Calculated properties

[r²SCAN+rVV10] C₁₄H₁₄N₂O₅ (P1̄, no. 2): formation energy = -0.3 eV per atom
[r²SCAN] BaZn2 (C2/m): formation energy = -0.2 eV per atom
[r²SCAN] CoGe₄ (P3₁21, no. 152): formation energy = 0.1 eV per atom
[r²SCAN+rVV10] C₁₀H₂₄ClGaN₂O₂ (P1̄, no. 2): formation energy = -0.3 eV per atom